Calculated properties

Formula & Symmetry & System & Theory & Theoretical E_g [eV] & experiment \\
\hline
Hg2AlF5·2H2O & I4cm, #108 & - & hybrid DFT (HSE06) & 4.09 & - \\
Ti2Fe3Sb2 & R3m & - & hybrid DFT (HSE06) & 0.00 & - \\
As2Ba2Hg & Pmm2, #25 & - & hybrid DFT (HSE06) & 0.36 & - \\
Be7FNbO9 & P2, #3 & - & hybrid DFT (HSE06) & 2.58 & - \\
rhombohedral cesium germanium chloride & - & start: r²SCAN & GW (G₀W₀@r2SCAN) & 3.37 & - \\
BrCs4N9 & P4_2/mmc, #131 & - & DFT (r2SCAN) & 4.49 & - \\
CuInTe2 & I-42d & - & hybrid DFT (HSE06) & 0.97 & band gap = 0.96 eV (chalcopyrite, 300 K) \\
CCaI3NS & Pmn2_1, #31 & - & DFT (r2SCAN) & 1.16 & - \\